indium phosphide (space group F-43m, no. 216), ordered Si-for-In substitution (1 per 8 In sites), In7SiP8 (F-43m), uncharged cell, pure shear stress on (111) along [11-2], other stresses zero by r2SCAN -> bond distance r_In–P (bond with the largest elongation, shear strain 0%) 2.597 Å, bond distance r_In–P (bond with the largest elongation, shear strain 1.4%) 2.598 Å, bond distance r_In–P (bond with the largest elongation, shear strain 3.5%) 2.599 Å, bond distance r_In–P (bond with the largest elongation, shear strain 7%) 2.598 Å, bond distance r_In–P (bond with the largest elongation, shear strain 10.5%) 2.598 Å, bond distance r_In–P (bond with the largest elongation, shear strain 14%) 2.605 Å